Simulation summary

Crystal, Symmetry, System, Functional, Remark, Result
InP, F4̄3m, "primary knock-on phosphorus atom, 144-atom simulation box at 0 K, individual trajectory at recoil energy 15.7 eV, 4 bonded In neighbours, impulse along [-0.08 -1 -0.75] at 33° to the direction towards one of them, P atom 4.1 Å forward along the recoil axis and 0.7 Å off it", r2SCAN molecular dynamics, -, potential energy over the perfect crystal's (at 436.54 fs) 8.87 eV; potential energy over the perfect crystal's (at 650.5 fs) 7.86 eV; potential energy over the perfect crystal's (at 976.59 fs) 8.02 eV
WSe₂, -, "primary knock-on tungsten atom, 2H phase, CN = 6 (Se), 150-atom supercell, T = 0 K, r2SCAN+rVV10 lattice parameters, v₀ ∥ [-1 0.52 0.48 0.11], 36° from a bond axis, miss distance 0.9 Å to the W atom 3.2 Å ahead, single MD trajectory, 51.4 eV PKA", r2SCAN molecular dynamics, -, potential energy over the perfect crystal's (at 9.07 fs) 4.73 eV; potential energy over the perfect crystal's (at 12.32 fs) 8.14 eV; potential energy over the perfect crystal's (at 19.32 fs) 13.38 eV; potential energy over the perfect crystal's (at 27.46 fs) 18.36 eV; potential energy over the perfect crystal's (at 43.53 fs) 16.27 eV; potential energy over the perfect crystal's (at 62.25 fs) 24.09 eV
GaSb, F4̄3m, "primary knock-on gallium atom, PKA bonded to 4 Sb, 144-atom supercell, T = 0 K, recoil about 3° off [111] and 3° from the direction to a bonded neighbor, impact parameter 0.1 Å with the Sb atom 2.6 Å ahead, single trajectory at a PKA energy of 14.3 eV", r2SCAN molecular dynamics, the pseudopotentials are a few % off in the closest collision, potential energy over the perfect crystal's (at 58.69 fs) 3.33 eV; potential energy over the perfect crystal's (at 86.17 fs) 7.35 eV; potential energy over the perfect crystal's (at 134.44 fs) 9.75 eV; potential energy over the perfect crystal's (at 193.45 fs) 11.31 eV; potential energy over the perfect crystal's (at 290.95 fs) 10.66 eV; potential energy over the perfect crystal's (at 434.54 fs) 4.61 eV
Sb₂Te₃, -, "primary knock-on tellurium atom, tetradymite structure, PKA bonded to 3 Sb, 140-atom supercell at 0 K, r2SCAN+rVV10 lattice, recoil about 3° off a bond axis, pointing away from that neighbour, 86° from the nearest bond direction, 122° from the c axis, impact parameter 1.2 Å with the Te atom 3.7 Å ahead, single trajectory at 11.9 eV recoil energy", HSE06 on r2SCAN geometries, not checked against measurements, potential energy over the perfect crystal's (at the trajectory's highest frame) 8.65 eV
ordered In₀.₅Ga₀.₅As, -, "primary knock-on arsenic atom, CuAu-ordered ZB, first shell 2 Ga and 2 In, 144 atoms per supercell, 0 K, recoil direction [-1 0.25 0.08], 41° off the closest bond, b = 1.6 Å from the Ga atom 1.9 Å downstream, single run, E_R = 17.2 eV", RPBE on r2SCAN geometries, not checked against measurements, potential energy over the perfect crystal's (at the trajectory's highest frame) 12.28 eV
AlF₃, -, "primary knock-on aluminum atom, 176-atom α-AlF₃ supercell at 0 K, 6-fold F-coordinated recoil atom, v ∥ [1 -0.81 -0.19 0.09], 38° to the nearest bond, b = 1.0 Å for the F atom 3.4 Å ahead, one trajectory, T_recoil = 42.8 eV", DFT (r2SCAN), not checked against measurements, potential energy over the perfect crystal's (at the trajectory's highest frame) 29.43 eV